the gas-phase dissociative electron attachment e⁻ + LaCl3(PMe3) → LaCl3⁻ + PMe3 was studied in PBE0-D3(BJ)//ωB97X-D3(BJ) (remark: not checked against measurements), where its thermochemical threshold E_th(0 K) equals -0.12 eV.
Within CCSD(T)//ωB97X-D3(BJ), the gas-phase dissociative ionization e⁻ + AsPhCl2 → AsCl2⁺ + Ph + 2 e⁻ (remark: not checked against measurements) is found to have a thermochemical threshold E_th(0 K) of 11.76 eV.
the gas-phase dissociative electron attachment e⁻ + CoCl(CO)3 → Co(CO)3⁻ + Cl was studied in CCSD(T)//ωB97X-D3(BJ) (remark: not checked against measurements; a large triples correction; a ground state's spin is unsure), where its thermochemical threshold E_th(0 K) equals 1.27 eV.
Within ωB97M-V//ωB97X-D3(BJ), dissociative electron attachment to GaH2N(SiMe3)2 in the gas phase yielding neutral GaH2 and the N(SiMe3)2⁻ anion (hmds: bis(trimethylsilyl)amido) (remark: not checked against measurements) is found to have a thermochemical threshold E_th(0 K) of 1.50 eV.